{"formula": "Au3F8", "sg": "No. 14", "xc": "r2SCAN+rVV10 and HSE06", "electronic dielectric constant": 3.12, "ionic dielectric constant": 1.61, "refractive index (RI)": 1.77, "refractive index anisotropy (Δn)": 0.333, "optical reflectivity at photon energies below E_g": 0.077, "electronic polarizability [Å³ per formula unit]": 15.2}
{"formula": "MnIn(BO3)2", "sg": "No. 2", "xc": "r2SCAN+U and HSE06", "electronic dielectric constant": 3.77, "ionic dielectric constant": 5.87, "refractive index (RI)": 1.94, "refractive index anisotropy (Δn)": 0.230, "optical reflectivity at photon energies below E_g": 0.103, "electronic polarizability [Å³ per formula unit]": 11.2}
{"formula": "YTiSi2O7", "sg": "C2", "xc": "HSE06", "electronic dielectric constant": 3.21, "refractive index (RI)": 1.79, "refractive index anisotropy (Δn)": 0.053, "optical reflectivity at photon energies below E_g": 0.080, "electronic polarizability [Å³ per formula unit]": 13.2}
{"formula": "LiSrNiF6", "sg": "No. 163", "xc": "r2SCAN+U and PBEsol+U", "electronic dielectric constant": 2.53, "ionic dielectric constant": 5.33, "refractive index (RI)": 1.59, "refractive index anisotropy (Δn)": 0.014, "optical reflectivity at photon energies below E_g": 0.052, "electronic polarizability [Å³ per formula unit]": 9.60}
{"formula": "Ba7Zr(BO3)6", "sg": "No. 148", "xc": "r2SCAN", "electronic dielectric constant": 3.14, "ionic dielectric constant": 9.22, "refractive index (RI)": 1.77, "refractive index anisotropy (Δn)": 0.016, "optical reflectivity at photon energies below E_g": 0.078, "electronic polarizability [Å³ per formula unit]": 48.1}
{"formula": "BiMgO3", "sg": "No. 148", "xc": "HSE06", "electronic dielectric constant": 5.35, "refractive index (RI)": 2.31, "refractive index anisotropy (Δn)": 0.002, "optical reflectivity at photon energies below E_g": 0.157, "electronic polarizability [Å³ per formula unit]": 9.51}
{"formula": "CrVF5", "sg": "No. 15", "xc": "HSE06", "electronic dielectric constant": 2.44, "refractive index (RI)": 1.56, "refractive index anisotropy (Δn)": 0.084, "optical reflectivity at photon energies below E_g": 0.048, "electronic polarizability [Å³ per formula unit]": 7.08}
{"formula": "Bi2OF4", "sg": "No. 15", "xc": "HSE06", "electronic dielectric constant": 3.64, "refractive index (RI)": 1.91, "refractive index anisotropy (Δn)": 0.062, "optical reflectivity at photon energies below E_g": 0.098, "electronic polarizability [Å³ per formula unit]": 11.0}